Relaxed structures from a DFT study of an ordered monolayer of C6H6O (R-OH → RO* + ½ H2, R = phenyl) on bare Ir(111)

They can include metastable forms, forms that only their symmetry keeps from distorting, and reference structures, such as a clean host or a free molecule. Many lattices were held, and may come from another functional. Learned potentials proposed many of the starting structures, and made any amorphous part.

A slab (12 C, 10 H, 24 Ir and 2 O atoms), relaxed in rev-vdW-DF2 with the first 12 atoms held:
48
Lattice="-8.1328 0 0 0 -4.6954 0 0 0 30" pbc="T T F"
Ir -5.422 -3.13 1
Ir -2.711 -3.13 1
Ir 0 -3.13 1
Ir -6.777 -0.783 1
Ir -4.066 -0.783 1
Ir -1.355 -0.783 1
Ir -6.777 -3.913 3.213
Ir -4.066 -3.913 3.213
Ir -1.355 -3.913 3.213
Ir -5.422 -1.565 3.213
Ir -2.711 -1.565 3.213
Ir 0 -1.565 3.213
Ir -6.79 -2.366 5.424
Ir -1.355 -2.357 5.441
Ir -4.067 -2.346 5.424
Ir -5.413 -0.02 5.424
Ir -0.018 -0.007 5.44
Ir -2.714 -0.022 5.458
Ir -5.419 -3.132 7.585
Ir -2.739 -3.136 7.588
Ir -6.759 -0.784 7.579
Ir -8.093 -3.108 7.704
Ir -4.086 -0.758 7.72
Ir -1.351 -0.812 7.659
H -0.689 -3.577 9.445
O -4.404 -1.023 9.714
O -1.355 -0.914 9.713
C -8.052 -2.852 9.919
H -2.948 -3.394 9.995
H -6.652 -4.45 10.373
C -0.558 -1.672 10.435
C -7.146 -3.556 10.765
C -4.062 -0.365 10.83
C -3.282 -3.896 10.916
C -0.372 -1.321 11.795
H -5.137 -1.843 11.94
C -4.524 -0.951 12.031
C -6.963 -3.178 12.08
C -2.928 -3.394 12.164
H -2.308 -2.504 12.221
H -0.911 -0.453 12.177
C -7.667 -2.072 12.597
H -6.292 -3.755 12.719
C -4.173 -0.436 13.272
C -3.354 -4.003 13.35
H -7.535 -1.789 13.646
H -4.529 -0.933 14.179
H -3.06 -3.586 14.317

A slab (12 C, 10 H, 24 Ir and 2 O atoms), relaxed in rev-vdW-DF2 with the first 12 atoms held:
48
Lattice="-8.1328 0 0 0 -4.6954 0 0 0 30" pbc="T T F"
Ir -5.422 -3.13 1
Ir -2.711 -3.13 1
Ir 0 -3.13 1
Ir -6.777 -0.783 1
Ir -4.066 -0.783 1
Ir -1.355 -0.783 1
Ir -6.777 -3.913 3.213
Ir -4.066 -3.913 3.213
Ir -1.355 -3.913 3.213
Ir -5.422 -1.565 3.213
Ir -2.711 -1.565 3.213
Ir 0 -1.565 3.213
Ir -6.779 -2.36 5.399
Ir -4.067 -2.343 5.424
Ir -1.366 -2.345 5.435
Ir -5.408 -0.012 5.427
Ir -0.025 -0.013 5.435
Ir -2.714 -0.022 5.47
Ir -8.119 -3.13 7.591
Ir -5.437 -3.127 7.589
Ir -2.719 -3.121 7.597
Ir -6.78 -0.787 7.585
Ir -4.095 -0.754 7.705
Ir -1.321 -0.802 7.746
H -7.908 -2.894 9.664
O -4.418 -1.001 9.68
O -1.38 -0.643 9.765
H -3.018 -3.355 9.984
C -8.102 -2.436 10.652
C -4.349 -0.201 10.75
C -0.78 -1.296 10.768
C -3.585 -3.72 10.852
H -6.885 -3.902 11.623
C -7.525 -3.032 11.763
H -5.668 -1.547 11.785
C -5.04 -0.666 11.895
C -3.464 -3.087 12.083
C -1 -0.786 12.075
H -1.634 -4.606 12.185
H -2.83 -2.206 12.165
C -7.752 -2.523 13.046
C -4.9 -0.029 13.121
C -4.099 -3.585 13.226
C -0.432 -1.396 13.188
H -7.296 -3.003 13.915
H -5.431 -0.424 13.992
H -3.974 -3.072 14.184
H -0.629 -0.975 14.179

A slab (12 C, 10 H, 24 Ir and 2 O atoms), relaxed in rev-vdW-DF2 with the first 12 atoms held:
48
Lattice="-1.3555 7.0432 0 -5.4218 0 0 0 0 30" pbc="T T F"
Ir -5.422 1.565 1
Ir -2.711 1.565 1
Ir -4.066 3.913 1
Ir -1.355 3.913 1
Ir -5.422 6.261 1
Ir -2.711 6.261 1
Ir -4.066 0.782 3.213
Ir -1.355 0.782 3.213
Ir -5.422 3.13 3.213
Ir -2.711 3.13 3.213
Ir -4.066 5.478 3.213
Ir -1.355 5.478 3.213
Ir -2.713 0.002 5.43
Ir -4.078 2.339 5.426
Ir -1.356 2.344 5.432
Ir -5.429 4.702 5.401
Ir -2.714 4.714 5.427
Ir -0.021 0.015 5.475
Ir -2.724 1.566 7.593
Ir -4.088 3.921 7.583
Ir -1.357 3.913 7.589
Ir -5.411 6.251 7.596
Ir -5.415 1.584 7.732
Ir -2.714 6.221 7.718
H -3.13 2.67 9.629
O -5.658 1.596 9.736
O -3.069 6.264 9.71
H -5.973 5.161 9.783
C -3.502 2.332 10.608
C -4.789 1.782 10.733
C -1.079 5.279 10.739
C -2.371 5.836 10.767
H -1.739 2.984 11.603
C -2.715 2.531 11.733
H -4.902 4.4 11.87
C -5.885 4.87 11.921
C -5.242 1.447 12.032
C -3.005 6.001 12.025
H -3.98 6.491 12.045
H -0.815 1.035 12.135
C -3.163 2.187 13.009
C -4.441 1.636 13.147
C -1.097 5.031 13.155
C -2.376 5.599 13.195
H -2.525 2.36 13.879
H -4.825 1.355 14.133
H -6.021 4.705 14.072
H -2.888 5.741 14.151

A slab (12 C, 10 H, 28 Ir and 2 O atoms), relaxed in rev-vdW-DF2 with the first 14 atoms held:
52
Lattice="-9.4882 -2.3477 0 0 -4.6954 0 0 0 30" pbc="T T F"
Ir -6.777 -5.478 1
Ir -4.066 -5.478 1
Ir -8.133 -3.13 1
Ir -5.422 -3.13 1
Ir -2.711 -3.13 1
Ir 0 -3.13 1
Ir -1.355 -0.783 1
Ir -8.133 -6.261 3.213
Ir -6.777 -3.913 3.213
Ir -4.066 -3.913 3.213
Ir -1.355 -3.913 3.213
Ir -5.422 -1.565 3.213
Ir -2.711 -1.565 3.213
Ir 0 -1.565 3.213
Ir -8.139 -4.7 5.417
Ir -5.44 -4.703 5.442
Ir -2.708 -4.694 5.44
Ir -0.012 -4.694 5.416
Ir -4.057 -2.351 5.417
Ir -6.782 -2.33 5.428
Ir -1.376 -2.341 5.453
Ir -9.464 -5.461 7.579
Ir -4.088 -5.492 7.592
Ir -8.119 -3.121 7.572
Ir -5.429 -3.13 7.589
Ir -2.731 -3.125 7.676
Ir -1.335 -0.774 7.717
Ir -6.76 -5.491 7.761
H -0.381 -3.931 9.662
O -2.974 -3.423 9.716
O -7.115 -5.214 9.756
C -1.024 -4.824 9.852
H -5.409 -2.66 10.039
C -2.374 -4.469 10.238
H -8.797 -3.735 10.321
C -0.355 -1.182 10.57
C -6.752 -5.86 10.876
C -5.87 -2.258 10.952
C -3.031 -5.247 11.218
H -4.086 -5.07 11.416
C -1.008 -1.883 11.557
C -2.352 -1.564 11.865
H -7.908 -4.452 12.04
C -7.283 -5.341 12.084
H -0.508 -2.694 12.091
H -4.842 -3.626 12.249
C -5.54 -2.794 12.195
H -2.881 -2.155 12.617
C -6.955 -5.898 13.313
C -6.074 -2.285 13.381
H -7.374 -5.465 14.225
H -5.803 -2.729 14.341

A slab (12 C, 10 H, 28 Ir and 2 O atoms), relaxed in rev-vdW-DF2 with the first 14 atoms held:
52
Lattice="-5.4218 -4.6954 0 1.3555 -7.0432 0 0 0 30" pbc="T T F"
Ir -4.066 -10.174 1
Ir -2.711 -7.826 1
Ir 0 -7.826 1
Ir -4.066 -5.478 1
Ir -1.355 -5.478 1
Ir -2.711 -3.13 1
Ir 0 -3.13 1
Ir -4.066 -8.608 3.213
Ir -1.355 -8.608 3.213
Ir -2.711 -6.261 3.213
Ir 0 -6.261 3.213
Ir -4.066 -3.913 3.213
Ir -1.355 -3.913 3.213
Ir 0 -1.565 3.213
Ir -4.067 -7.055 5.411
Ir -1.355 -7.043 5.426
Ir -5.417 -4.693 5.419
Ir -2.699 -4.697 5.433
Ir -1.359 -2.357 5.42
Ir -2.711 -9.419 5.46
Ir 0.004 -4.719 5.464
Ir -2.709 -7.834 7.598
Ir 0.009 -7.831 7.58
Ir -4.077 -5.503 7.588
Ir 0.03 -3.108 7.607
Ir -4.054 -10.173 7.729
Ir -1.376 -5.502 7.677
Ir -2.697 -3.124 7.714
H -0.983 -3.028 9.488
O -4.07 -10.631 9.72
O -1.653 -5.58 9.721
C -2.074 -3.204 9.816
H -4.078 -7.926 10.038
H -1.012 -8.127 10.295
C -2.105 -4.55 10.381
C -1.092 -9.149 10.685
C -4.385 -9.926 10.815
C -4.362 -8.521 10.914
C -2.557 -4.745 11.71
H 0.707 -7.074 11.885
C -1.481 -9.373 11.978
C 0.726 -5.984 11.972
C -4.652 -7.895 12.127
H -2.576 -5.763 12.103
H -4.646 -6.803 12.175
C -2.903 -3.658 12.481
H -1.761 -8.538 12.625
C 0.467 -5.348 13.18
C 0.485 -3.95 13.271
H -3.224 -3.816 13.514
H 0.234 -5.95 14.064
H 0.26 -3.453 14.217

A slab (12 C, 10 H, 28 Ir and 2 O atoms), relaxed in rev-vdW-DF2 with the first 14 atoms held:
52
Lattice="-5.4218 -4.6954 0 1.3555 -7.0432 0 0 0 30" pbc="T T F"
Ir -4.066 -10.174 1
Ir -2.711 -7.826 1
Ir 0 -7.826 1
Ir -4.066 -5.478 1
Ir -1.355 -5.478 1
Ir -2.711 -3.13 1
Ir 0 -3.13 1
Ir -4.066 -8.608 3.213
Ir -1.355 -8.608 3.213
Ir -2.711 -6.261 3.213
Ir 0 -6.261 3.213
Ir -4.066 -3.913 3.213
Ir -1.355 -3.913 3.213
Ir 0 -1.565 3.213
Ir -1.355 -7.052 5.401
Ir -4.064 -7.04 5.425
Ir -5.407 -4.708 5.44
Ir 0.004 -4.702 5.395
Ir -1.371 -2.359 5.413
Ir -2.719 -9.423 5.471
Ir -2.699 -4.721 5.486
Ir -4.098 -10.132 7.648
Ir -0.018 -7.873 7.572
Ir -2.707 -7.816 7.604
Ir -1.32 -5.495 7.64
Ir -0.006 -3.105 7.578
Ir -4.069 -5.485 7.7
Ir -2.747 -3.113 7.722
O 0.125 -5.759 9.418
H -1.915 -3.903 9.435
O -4.154 -5.394 9.764
H -3.945 -8.191 10.004
C -2.793 -3.393 9.953
H -1.598 -1.643 10.431
C -3.742 -4.358 10.457
C 0.075 -5.041 10.581
C -4.6 -8.572 10.795
C -2.371 -2.325 10.805
H -1.356 -6.434 11.393
C -0.75 -5.547 11.602
C -4.219 -4.212 11.786
C -4.64 -7.95 12.043
C -1.509 -9.25 12.084
H -4.032 -7.056 12.205
H -4.954 -4.933 12.151
C -2.424 -10.211 12.574
H -1.166 -8.443 12.737
C -0.775 -4.919 12.843
C -0.002 -3.773 13.074
H -2.807 -10.116 13.594
H -1.414 -5.318 13.635
H -0.027 -3.283 14.05

A slab (12 C, 10 H, 32 Ir and 2 O atoms), relaxed in rev-vdW-DF2 with the first 16 atoms held:
56
Lattice="-2.7109 9.3909 0 -5.4218 0 0 0 0 30" pbc="T T F"
Ir -5.422 1.565 1
Ir -2.711 1.565 1
Ir -4.066 3.913 1
Ir -1.356 3.913 1
Ir -5.422 6.261 1
Ir -2.711 6.261 1
Ir -6.777 8.608 1
Ir -4.066 8.608 1
Ir -4.066 0.782 3.213
Ir -1.355 0.782 3.213
Ir -5.422 3.13 3.213
Ir -2.711 3.13 3.213
Ir -6.777 5.478 3.213
Ir -4.066 5.478 3.213
Ir -5.422 7.826 3.213
Ir -2.711 7.826 3.213
Ir -2.713 0.01 5.432
Ir -0.001 0.004 5.415
Ir -4.063 2.349 5.433
Ir -1.362 2.348 5.434
Ir -5.423 4.687 5.413
Ir -6.789 7.034 5.428
Ir -4.061 7.031 5.427
Ir -2.7 4.699 5.458
Ir -5.413 1.546 7.625
Ir -4.088 3.916 7.595
Ir -5.413 6.261 7.589
Ir -6.79 8.61 7.606
Ir -4.069 8.608 7.593
Ir -2.731 1.549 7.657
Ir -1.34 3.919 7.68
Ir -2.719 6.292 7.727
O -2.519 1.537 9.716
O -2.992 6.25 9.766
H -6.121 7.739 9.785
C -1.432 3.681 9.895
C -1.444 2.235 10.046
H -2.402 4.192 9.96
C -5.728 4.397 10.422
H -5.743 5.489 10.384
C -5.757 1.581 10.635
H -0.361 0.494 10.738
C -2.538 7.061 10.734
C -6.761 7.803 10.678
C -4.695 3.736 11.068
C -4.731 2.338 11.201
H -3.876 4.307 11.507
H -5.394 9.102 11.697
H -3.943 1.825 11.75
C -6.332 8.549 11.777
C -3.297 7.112 11.929
H -4.242 6.568 11.974
C -2.856 7.856 13.017
C -7.078 8.578 12.955
H -6.736 9.156 13.815
H -3.464 7.88 13.926

A slab (12 C, 10 H, 32 Ir and 2 O atoms), relaxed in rev-vdW-DF2 with the first 16 atoms held:
56
Lattice="-10.8437 0 0 0 -4.6954 0 0 0 30" pbc="T T F"
Ir -8.133 -3.13 1
Ir -5.422 -3.13 1
Ir -2.711 -3.13 1
Ir 0 -3.13 1
Ir -9.488 -0.783 1
Ir -6.777 -0.783 1
Ir -4.066 -0.783 1
Ir -1.355 -0.783 1
Ir -9.488 -3.913 3.213
Ir -6.777 -3.913 3.213
Ir -4.066 -3.913 3.213
Ir -1.355 -3.913 3.213
Ir -8.133 -1.565 3.213
Ir -5.422 -1.565 3.213
Ir -2.711 -1.565 3.213
Ir 0 -1.565 3.213
Ir -5.425 -4.688 5.426
Ir -2.709 -4.69 5.431
Ir -6.767 -2.35 5.421
Ir -1.369 -2.356 5.437
Ir -9.488 -2.334 5.439
Ir -4.066 -2.35 5.431
Ir -10.83 -0.005 5.431
Ir -8.144 -0.006 5.434
Ir -10.838 -3.136 7.593
Ir -8.127 -3.135 7.589
Ir -6.777 -0.792 7.597
Ir -4.059 -0.783 7.583
Ir -1.347 -0.797 7.6
Ir -2.697 -3.152 7.673
Ir -5.43 -3.125 7.69
Ir -9.489 -0.788 7.73
O -2.79 -3.055 9.747
O -9.238 -1.054 9.737
H -5.21 -4.219 9.811
H -0.374 -3.868 9.912
C -5.203 -3.117 9.913
H -7.341 -2.993 10.324
C -3.899 -2.571 10.258
C -6.364 -2.545 10.537
C -0.186 -4.476 10.806
C -10.034 -0.777 10.781
C -3.814 -1.524 11.206
C -6.254 -1.487 11.416
H -2.827 -1.122 11.446
C -4.971 -1.007 11.77
H -9.068 -2.335 11.929
H -7.146 -1.038 11.857
C -0.896 -4.22 11.978
H -1.643 -3.423 11.974
C -9.798 -1.524 11.962
H -4.889 -0.188 12.492
C -10.509 -1.255 13.124
C -0.644 -0.252 13.143
H -10.316 -1.852 14.018
H -1.201 -0.041 14.058

A slab (12 C, 10 H, 32 Ir and 2 O atoms), relaxed in rev-vdW-DF2 with the first 16 atoms held:
56
Lattice="-2.7109 9.3909 0 -5.4218 0 0 0 0 30" pbc="T T F"
Ir -5.422 1.565 1
Ir -2.711 1.565 1
Ir -4.066 3.913 1
Ir -1.356 3.913 1
Ir -5.422 6.261 1
Ir -2.711 6.261 1
Ir -6.777 8.608 1
Ir -4.066 8.608 1
Ir -4.066 0.782 3.213
Ir -1.355 0.782 3.213
Ir -5.422 3.13 3.213
Ir -2.711 3.13 3.213
Ir -6.777 5.478 3.213
Ir -4.066 5.478 3.213
Ir -5.422 7.826 3.213
Ir -2.711 7.826 3.213
Ir -2.708 0.012 5.439
Ir -0.006 0.003 5.421
Ir -5.424 4.68 5.437
Ir -2.718 4.688 5.439
Ir -6.774 7.039 5.389
Ir -4.065 7.051 5.415
Ir -4.074 2.355 5.456
Ir -1.369 2.361 5.459
Ir -5.418 1.55 7.618
Ir -5.416 6.279 7.564
Ir -2.711 6.294 7.598
Ir -6.798 8.585 7.583
Ir -2.704 1.544 7.652
Ir -4.077 3.896 7.667
Ir -1.356 3.953 7.736
Ir -4.069 8.588 7.714
H -2.294 5.66 9.325
O -2.556 1.443 9.706
O -4.023 3.747 9.719
C -1.802 4.639 9.769
H -5.397 8.237 9.979
C -4.376 8.632 10.028
C -1.534 0.678 10.057
H -5.374 5.694 10.202
C -2.939 3.987 10.396
C -5.762 1.262 10.563
H -5.658 2.348 10.558
C -6.177 5.101 10.652
C -3.378 7.847 10.678
H -3.533 6.769 10.773
C -4.824 0.45 11.196
C -7.69 8.442 11.252
H -3.949 0.911 11.656
C -2.926 3.716 11.792
H -6.952 7.828 11.773
C -6.21 4.87 12.005
H -3.78 3.191 12.223
C -1.871 4.146 12.57
H -5.412 5.248 12.648
H -1.881 3.947 13.645

A slab (12 C, 10 H, 32 Ir and 2 O atoms), relaxed in rev-vdW-DF2 with the first 16 atoms held:
56
Lattice="-6.7773 -2.3477 0 1.3555 -7.0432 0 0 0 30" pbc="T T F"
Ir -5.422 -7.826 1
Ir -2.711 -7.826 1
Ir -4.066 -5.478 1
Ir -1.355 -5.478 1
Ir -5.422 -3.13 1
Ir -2.711 -3.13 1
Ir 0 -3.13 1
Ir -1.355 -0.783 1
Ir -4.066 -8.608 3.213
Ir -5.422 -6.261 3.213
Ir -2.711 -6.261 3.213
Ir 0 -6.261 3.213
Ir -4.066 -3.913 3.213
Ir -1.355 -3.913 3.213
Ir -2.711 -1.565 3.213
Ir 0 -1.565 3.213
Ir -4.07 -7.037 5.395
Ir -1.351 -7.045 5.406
Ir 1.348 -7.045 5.422
Ir -5.439 -4.682 5.449
Ir -2.701 -4.678 5.439
Ir -0.006 -4.693 5.414
Ir -4.063 -2.365 5.449
Ir -1.356 -2.349 5.494
Ir -5.376 -7.797 7.604
Ir -2.708 -7.809 7.56
Ir -4.044 -5.467 7.577
Ir -1.366 -5.504 7.636
Ir -2.742 -3.153 7.726
Ir -5.435 -3.085 7.73
Ir 0.034 -3.148 7.658
Ir -1.363 -0.806 7.715
C -4.975 -7.992 9.727
C -0.744 -5.803 9.686
C 0.497 -5.008 9.664
O 0.353 -3.676 9.702
C -0.563 -7.253 9.793
O -2.648 -2.955 9.763
C -6.159 -2.422 9.776
C -0.636 -0.836 9.817
H -4.508 -4.92 9.968
H -1.41 -7.85 10.144
H -4.138 -7.369 10.059
H -0.585 -1.868 10.161
H -1.536 -5.375 10.312
H -5.36 -2.788 10.436
C -2.931 -3.71 10.832
C -3.909 -4.722 10.864
H -4.939 -6.196 12.046
C -4.153 -5.435 12.039
C -2.214 -3.429 12.022
H -1.45 -2.649 12.004
C -3.431 -5.165 13.203
C -2.462 -4.154 13.182
H -3.624 -5.728 14.117
H -1.888 -3.929 14.084
